Calculated properties

BF3 adsorbate on a hydroxylated monoclinic HfO2(001) surface with a bridging OH coverage of 7.6 per nm² (associative (non-dissociative) adsorption at 0.95 nm⁻²) was studied in r²SCAN+rVV10, where its shortest bond from adsorbate F to surface Hf equals 2.23 Å, its shortest bond from adsorbate B to surface O equals 1.46 Å, its shortest hydrogen bond (O-H···F, from the surface's H to the acceptor) equals 1.72 Å and its largest change in B-F bond length on adsorption equals 0.191 Å.